Calculated properties

## Cu2CdSnO4 [I4mm], at 10 GPa
rev-vdW-DF2 results
density of states within about 0.2 eV of the Fermi energy: 0.390 states/eV per atom

## GdCuAs2 [P4/nmm, No. 129]
PW91+U results
density of states within about 0.2 eV of the Fermi energy: 0.234 states/eV per atom
largest on-site spin moment: 6.882 μ_B

## PtAg3 [Pm-3m, No. 221], +0.75% (001) biaxial strain
DFT-r2SCAN results
density of states within about 0.2 eV of the Fermi energy: 0.288 states/eV per atom
mean Fermi velocity ⟨vF⟩: 9.804 10⁵ m/s
energy difference ΔE with respect to the unstrained lattice: 0.747 meV/atom
average in-plane stress (σxx + σyy)/2 (tensile > 0): 0.884 GPa

## B11 ZrAg [P4/nmm, No. 129]
DFT-PBEsol results
density of states within about 0.2 eV of the Fermi energy: 0.556 states/eV per atom
mean Fermi velocity ⟨vF⟩: 5.026 10⁵ m/s
Hill-averaged shear modulus GH: 53.72 GPa
E_VRH: 140.5 GPa
elastic tensor component C11: 163.9 GPa
elastic tensor component C12: 101.6 GPa

## CoMn [P-6m2, No. 187]
DFT-PBE results
density of states within about 0.2 eV of the Fermi energy: 1.298 states/eV per atom
mean Fermi velocity ⟨vF⟩: 3.159 10⁵ m/s

## Ni3Ag3Sn2 [P-4m2, No. 115], -3% (110) biaxial strain
DFT-PBE results
density of states within about 0.2 eV of the Fermi energy: 0.541 states/eV per atom

## CuSn3O4 [P4mm, No. 99], -0.5% (001) biaxial strain
DFT (LDA) results
density of states within about 0.2 eV of the Fermi energy: 0.214 states/eV per atom

## delta-TiH2 [Fm-3m, No. 225]
SCAN results
density of states within about 0.2 eV of the Fermi energy: 0.543 states/eV per atom
mean Fermi velocity ⟨vF⟩: 2.001 10⁵ m/s

## FeCo2Mn [C2/m, No. 12]
DFT-PBEsol results
density of states within about 0.2 eV of the Fermi energy: 1.216 states/eV per atom
mean Fermi velocity ⟨vF⟩: 2.555 10⁵ m/s
spin polarisation near the Fermi level: -1.61 %
largest on-site spin moment: 2.380 μ_B

## B2 LaMg [Pm-3m]
MS2 results
density of states within about 0.2 eV of the Fermi energy: 0.984 states/eV per atom
mean Fermi velocity ⟨vF⟩: 3.658 10⁵ m/s

## AuCuNiSn [F-43m, No. 216]
DFT-PBE results
density of states within about 0.2 eV of the Fermi energy: 0.464 states/eV per atom
mean Fermi velocity ⟨vF⟩: 7.120 10⁵ m/s

## FeCo3 [Pm-3m]
SCAN results
density of states within about 0.2 eV of the Fermi energy: 0.579 states/eV per atom
spin polarisation near the Fermi level: -57.19 %
largest on-site spin moment: 2.858 μ_B
energy per atom referenced to the Cmmm structure: -4.37 meV/atom

## ordered Sn0.25Si0.25Ge0.5 [R3m, No. 160], ε_[0001] = -1.2%, uniaxial
DFT (LDA) results
density of states within about 0.2 eV of the Fermi energy: 0.067 states/eV per atom

## L11 PtAg [R-3m]
AM05 results
density of states within about 0.2 eV of the Fermi energy: 0.388 states/eV per atom
mean Fermi velocity ⟨vF⟩: 8.541 10⁵ m/s

## HfCoGa5 [P4/mmm, No. 123], constrained to the YCoGa5 lattice
DFT-PBE results
density of states within about 0.2 eV of the Fermi energy: 0.425 states/eV per atom

## ordered Mg0.5Zn0.5 [Pmma, No. 51]
DFT-PBE results
density of states within about 0.2 eV of the Fermi energy: 0.305 states/eV per atom
mean Fermi velocity ⟨vF⟩: 9.814 10⁵ m/s

## Ba2HfRuO6 [P4/mmm, No. 123], +1.6% equibiaxial strain in (001), other strain components zero
DFT-PBEsol results
remark: not the ground state
density of states within about 0.2 eV of the Fermi energy: 0.411 states/eV per atom
spin polarisation near the Fermi level: -4.20 %
largest on-site spin moment: 1.097 μ_B

## AuAg3In4 [P3m1, No. 156], ε_[0001] = +1.6%, uniaxial
RPBE results
density of states within about 0.2 eV of the Fermi energy: 0.303 states/eV per atom

## Ge2SbGaTe5 [P3m1, No. 156]
PBE+rVV10L results
density of states within about 0.2 eV of the Fermi energy: 0.284 states/eV per atom

## CoAuSn8 [C222, No. 21], ε_[100] = -1%, uniaxial
LDA (VWN) results
density of states within about 0.2 eV of the Fermi energy: 0.391 states/eV per atom

## YLaN2 [P4/mmm, No. 123], constrained to the YLuN2 lattice
revPBE results
density of states within about 0.2 eV of the Fermi energy: 0.244 states/eV per atom
mean Fermi velocity ⟨vF⟩: 4.128 10⁵ m/s

## PbGe3 [P-4m2]
DFT-PBE results
density of states within about 0.2 eV of the Fermi energy: 0.144 states/eV per atom
Hill-averaged shear modulus GH: 24.97 GPa
E_VRH: 63.02 GPa
elastic tensor component C11: 79.53 GPa
elastic tensor component C12: 21.14 GPa
elastic tensor component C13: 31.91 GPa

## PtGe [P213]
TPSS results
density of states within about 0.2 eV of the Fermi energy: 0.301 states/eV per atom

## ZrN [Fm-3m, No. 225], constrained to the TiN lattice
DFT-PBE results
density of states within about 0.2 eV of the Fermi energy: 0.265 states/eV per atom
mean Fermi velocity ⟨vF⟩: 11.98 10⁵ m/s
Hill-averaged shear modulus GH: 253.8 GPa
E_VRH: 670.0 GPa
elastic tensor component C11: 1385 GPa
elastic tensor component C12: 236.8 GPa
experimental value: unstrained ZrN (cubic, Fm-3m): Young's modulus 500 GPa; unstrained ZrN (rock salt, Fm-3m): shear modulus 153 GPa (average shear modulus)

## Fe2CoPd [P4/mmm]
RPBE results
density of states within about 0.2 eV of the Fermi energy: 0.659 states/eV per atom
mean Fermi velocity ⟨vF⟩: 3.495 10⁵ m/s
spin polarisation near the Fermi level: -55.11 %
largest on-site spin moment: 2.925 μ_B

## ordered PtGe0.5Si0.5 [Pmn21, No. 31], +3% equibiaxial strain in (001), other strain components zero
DFT-PBE results
density of states within about 0.2 eV of the Fermi energy: 0.273 states/eV per atom
energy difference ΔE with respect to the unstrained lattice: 27.52 meV/atom
average in-plane stress (σxx + σyy)/2 (tensile > 0): 8.452 GPa

## Ta3Mo3N4 [P4mm, No. 99], ε_[110] = +1%, uniaxial
DFT-PBE results
density of states within about 0.2 eV of the Fermi energy: 0.347 states/eV per atom
energy difference ΔE with respect to the unstrained lattice: 2.143 meV/atom
σ_uniaxial (tensile > 0): 5.541 GPa

## SnAs2S2Te2 [I-4m2, No. 119]
DFT-PBE results
density of states within about 0.2 eV of the Fermi energy: 0.605 states/eV per atom

## SbGaSe2Te [Cm, No. 8]
DFT (LDA) results
density of states within about 0.2 eV of the Fermi energy: 0.192 states/eV per atom

## Mn2Fe2PtNi5 [P4mm, No. 99], ε_[001] = -0.5%, uniaxial
r2SCAN+rVV10 results
density of states within about 0.2 eV of the Fermi energy: 0.732 states/eV per atom
spin polarisation near the Fermi level: -60.75 %
largest on-site spin moment: 3.660 μ_B

## W2TaGeSi5 [Cm, No. 8]
DFT-r2SCAN results
density of states within about 0.2 eV of the Fermi energy: 0.241 states/eV per atom

## InB4N5 [R3m, No. 160], constrained to the GaB4N5 lattice
GFN1-xTB (tight binding) results
density of states within about 0.2 eV of the Fermi energy: 0.395 states/eV per atom